Calculated properties

r2SCAN on HSE06 geometries run on h-BN, B–O complex (B(N)–O(N)), at the measured lattice, charge 0, spin 1/2, about C1 symmetry, nucleus: B with 1 N at 1.42 Å, 1 O at 1.53 Å and 1 B at 1.55 Å, 1.55 Å from the atom with the most spin (remark: in a test radical the isotropic part was over 25% off the all-electron value) finished: isotropic ¹¹B hyperfine coupling constant = -4.32 MHz, axial part b of the boron-11 hyperfine tensor (where A∥ = a + 2b) = 9.88 MHz